Formula  Space group  System  Method  Ionization energy [eV]
monoclinic Ba2Br2HgO2  C2/m  (010) slab, 10.6 Å slab  HISS+SOC  6.24
K2MgH4  I4/mmm  (001) surface, 20.1 Å film  BEEF-vdW  3.90
orthorhombic CrErO3  Pnma  (100) slab, 5.5 Å slab  SCAN+rVV10  4.41
Ag3AsS4  Pmn21  (100) surface, 11.6 Å film  LDA  5.94